Simulation summary

compound & case & theory & remark & result \\
\hline
TiN(111), with a full layer of O in the places of the next N, and H on one O in three, carrying the product of O-H* + Ru(tmm)(CO)3 → O-Ru(CO)3(tmm·H)* & reaction Ru(CO)3(tmm·H)* + H2 → RuH(CO)3* + tmm·H2, 0.93 nm² of surface per supercell & r2SCAN+rVV10 & not checked against measurements; other bonds change too; the precursor's own reaction is doubtful; the reference surface relaxed to a lower form & ΔE$_{r}$ for forming the adsorbed products from the non-interacting reactants -0.65 eV; energy of desorption of the volatile product 1.63 eV \\
methylated a-SiO$_{2}$ slab modeling SiOCH, bearing 2.8 Si-CH$_{3}$ groups and 1.4 OH groups per nm² & bis(N,N'-diisopropylacetamidinato)cobalt adsorbed, 1.45 nm² of surface per supercell & transition-state theory on r2SCAN+rVV10 & not checked against measurements; one patch of a glass that a learned potential made; the slab may have a lower form & Arrhenius E$_{a}$ for molecular desorption at 250 °C 1.01 eV; log10 of the pre-exponential for desorption of the adsorbed molecule without reaction, in s⁻¹, at 250 °C 20.2; log10 of the rate constant for non-dissociative desorption in s⁻¹ at 150 °C 8.2; log10 of the rate constant for non-dissociative desorption in s⁻¹ at 250 °C 10.5; log10 of the rate constant for non-dissociative desorption in s⁻¹ at 350 °C 12.1; log10 of the rate constant for non-dissociative desorption in s⁻¹ at 450 °C 13.2 \\
amorphous HfO$_{2}$ surface with 6.7 OH groups per nm² after tetrakis(dimethylamido)molybdenum reacts with O-H* to form O-Mo(NMe2)3* and release dimethylamine & reaction Mo(NMe2)3* + H2 → MoH(NMe2)2* + HNMe2, 1.19 nm² supercell, gas pressure 10 Pa & transition-state theory on HSE06-D3(BJ)//r2SCAN+rVV10 & not checked against measurements; one patch of a glass that a learned potential made; the precursor's own reaction is doubtful & log10 of net reaction events per site per second at 150 °C, disregarding competing reactions -6.2; log10 of net reaction events per site per second at 250 °C, disregarding competing reactions -4.5; log10 of net reaction events per site per second at 350 °C, disregarding competing reactions -3.3; log10 of net reaction events per site per second at 450 °C, disregarding competing reactions -2.5 \\
amorphous Al$_{2}$O$_{3}$ with 7.2 OH/nm² & reaction [C7H5O2]* + MoCl5 → Cl* + [C7H5O2]MoCl4* at a full inhibitor layer of benzoic acid (bound by PhCOOH + OH* → C7H5O2* + H2O; 4.5 per nm²), 1.11 nm² of surface per supercell & rev-vdW-DF2//r2SCAN+rVV10 & not checked against measurements; from a constrained structure, not a true saddle; one patch of a glass that a learned potential made; the slab has a lower form & TS energy relative to separated reactants 3.53 eV; E$_{TS}$ − E$_{IS}$, with the adsorbed state as initial state (IS) 4.01 eV \\
bare W(110) & reaction Hf(MeCp)2Me2 → Hf(MeCp)Me2* + MeCp* (Hf(MeCp)2Me2 = dimethylbis(methylcyclopentadienyl)hafnium) at a full inhibitor layer of butanethiol (bound by BuSH → C4H9S* + ½ H2; 6.1 per nm²), less one molecule per cell,, 1.48 nm² cell & rev-vdW-DF2//r2SCAN+rVV10 & not checked against measurements; from a constrained structure, not a true saddle; the inhibitors move aside, over an unknown barrier; the reference layer relaxed to a lower form & TS energy relative to separated reactants 6.23 eV; E$_{TS}$ − E$_{IS}$, with the adsorbed state as initial state (IS) 6.81 eV \\
(0001) surface of ruthenium with all fcc hollow sites occupied by hydrogen atoms & tricarbonyl(2,3-dimethylbutadiene)ruthenium adsorbed, 1.01 nm² of surface per supercell & RPBE//r2SCAN+rVV10 & not checked against measurements & molecular E$_{ads}$, negative for exothermic adsorption 0.38 eV \\
Cu(111) (clean surface) & reaction AlHMe2 → AlMe2* + H* (AlHMe2 = hydridodimethylaluminium) at a full inhibitor layer of aniline (bound by aniline → C6H6N* + ½ H2; 5.4 per nm²), less one molecule per cell,, 1.48 nm² supercell, gas pressure 10 Pa & transition-state theory on r2SCAN+rVV10 & not checked against measurements; assumes that the H is carried off; with estimated vibrations & log10 of net reaction events per site per second at 150 °C, disregarding competing reactions 4.5; log10 of net reaction events per site per second at 250 °C, disregarding competing reactions 4.5; log10 of net reaction events per site per second at 350 °C, disregarding competing reactions 4.4 \\
Mo(110) (clean surface) & reaction MoF6 → MoF4* + F* + F* at a full inhibitor layer of acetylacetone (enol) (bound by Hacac → C5H7O2* + ½ H2; 3.3 per nm²), 1.54 nm² supercell, gas pressure 10 Pa & transition-state theory on rev-vdW-DF2//r2SCAN+rVV10 & not checked against measurements; each molecule is taken to wait as the bound ion; the adsorbed precursor is ionized, so this holds only at about one per cell; the inhibitors move aside, over an unknown barrier; the product can fall back, so it assumes a further step that takes 1 s; with estimated vibrations & log10 of net reaction events per site per second at 250 °C, disregarding competing reactions -7.7; log10 of net reaction events per site per second at 400 °C, disregarding competing reactions -8.0; log10 of net reaction events per site per second at 550 °C, disregarding competing reactions -8.8 \\
H–Si(110) (every top-layer Si singly H-terminated) & reaction Si-H* + Hf(NEtMe)4 → Si-Hf(NEtMe)3* + HNEtMe (Hf(NEtMe)4 = tetrakis(ethylmethylamido)hafnium), 1.25 nm² supercell, gas pressure 10 Pa & transition-state theory on ωB97M-V//r2SCAN+rVV10 & r2SCAN+rVV10 missed its lab check on sticking probabilities; a higher saddle may lie on the way; crowded by its periodic images & log10 of net reaction events per site per second at 150 °C, disregarding competing reactions -4.7; log10 of net reaction events per site per second at 250 °C, disregarding competing reactions -4.3; log10 of net reaction events per site per second at 350 °C, disregarding competing reactions -4.1; log10 of net reaction events per site per second at 450 °C, disregarding competing reactions -3.9 \\
amorphous WO$_{3}$ with 4.1 OH/nm² (model of the native oxide on W) & reaction O-[C5H13O2Si]* + HfCl4 → O-HfCl3* + [C5H13O2Si]Cl at a full inhibitor layer of trimethoxy(propyl)silane (bound by Si(nPr)(OMe)3 + H* → SiC5H13O2* + CH4O; 2.0 per nm²), less one molecule per cell,, 1.46 nm² of surface per supercell & ωB97M-V//r2SCAN+rVV10 & not checked against measurements; one patch of a glass that a learned potential made; the by-product is still bonded & ΔE (separated reactants → intermediate with by-product still attached) 0.52 eV \\
H-terminated Si$_{0.5}$Ge$_{0.5}$(100)-(2×1) (one H per dimer atom) & reaction Ge-H* + PH2(tBu) → Ge-PH2* + isobutane (PH2(tBu) = (tert-butyl)phosphine), 1.22 nm² supercell, gas pressure 10 Pa & transition-state theory on r2SCAN+rVV10 & this method missed its lab check on sticking probabilities; a lower path may exist; a structure isn't fully relaxed; one random arrangement of the alloy; with estimated vibrations & log10 of net reaction events per site per second at 150 °C, disregarding competing reactions -30.7; log10 of net reaction events per site per second at 250 °C, disregarding competing reactions -24.9; log10 of net reaction events per site per second at 350 °C, disregarding competing reactions -20.8; log10 of net reaction events per site per second at 450 °C, disregarding competing reactions -17.9 \\